Calculated properties

An H that isn't a hydroxyl's at an O vacancy holding one H (charge 0; with one electron trapped on metals) in non-crystalline In–Ga–Zn oxide with [In]:[Ga]:[Zn] = 1:4:1 was studied in DFT-r2SCAN (remark: not checked against measurements; a learned potential made the glass; such forms are almost never the stable ones; some sites may ionize in a larger cell; some sites aren't minima in HSE06), where its isotropic ¹H hyperfine coupling (mean over 8 sites) equals 67 MHz, its isotropic ¹H hyperfine coupling (lowest of 8 sites) equals 1 MHz, its isotropic ¹H hyperfine coupling (highest of 8 sites) equals 299 MHz and its scatter (1σ) of the isotropic ¹H hyperfine coupling (over 8 sites) equals 103 MHz.